GaN with Si₃N₄ films on its polar faces, Si atom (bonded to 4 N at 1.77 to 1.91 Å; 3.5 Å from the defect's centre; 1.4 Å into the amorphous Si3N4 from the interface at the N face (000-1) of GaN) at interstitial H (charge +1; 0.2 Å into the amorphous Si3N4 from the interface at the N face (000-1) of GaN) in a stack / r2SCAN ΔSCF on HSE06 geometries (remark: atoms' shifts narrowly missed their lab check; one small model of the interface; the frozen core made Si's shifts 12% too large in test molecules) / core-level Si 2p binding-energy shift (relative to the mean line inside the amorphous Si3N4 without the defect): 1.11 eV
coherently strained Si₀.₅Ge₀.₅ on (001) silicon, Si atom (bonded to 3 Si at 2.35 to 2.49 Å; 2.1 Å from the defect's centre; 0.6 Å into the Si from the interface) at a Si vacancy (charge 0; 2.0 Å into the Si from the interface) in a stack / HSE06 ΔSCF (remark: atoms' shifts narrowly missed their lab check; one small model of the interface; the frozen core made Si's shifts 12% too large in test molecules) / core-level Si 2p binding-energy shift (relative to the same atom without the defect): -0.09 eV
o-phase Hf₀.₅Zr₀.₅O₂(100) on an amorphous SiO₂ layer, Si atom (bonded to 3 O at 1.74 to 1.93 Å; 3.2 Å from the defect's centre; 1.1 Å into the amorphous SiO2 from the interface) at an O vacancy with 2 La in place of Hf and Zr beside it (charge -2; 0.8 Å into the orthorhombic Hf0.5Zr0.5O2 from the interface) in a stack / r2SCAN ΔSCF on HSE06 geometries (remark: atoms' shifts narrowly missed their lab check; one small model of the interface; the alloy is an ordered stand-in; the frozen core made Si's shifts 12% too large in test molecules) / core-level Si 2p binding-energy shift (relative to the same atom without the defect): -2.35 eV
SiO₂/4H-SiC(112̄0) system with nitrogen incorporation, Si atom (bonded to 1 N at 1.78 Å and 3 C at 1.86 to 1.91 Å; 4.7 Å from the defect's centre; 2.2 Å into the 4H-SiC from the interface) at interstitial H (charge -1; 6.8 Å into the 4H-SiC from the interface) in a stack / PBEsol ΔSCF on HSE06 geometries (remark: atoms' shifts narrowly missed their lab check; one small model of the interface; the frozen core made Si's shifts 12% too large in test molecules) / core-level Si 2p binding-energy shift (relative to the same atom without the defect): -0.38 eV / initial-state part of the Si 2p shift (relative to the same atom without the defect): -0.38 eV / final-state (screening) part of the Si 2p shift (relative to the same atom without the defect): 0.00 eV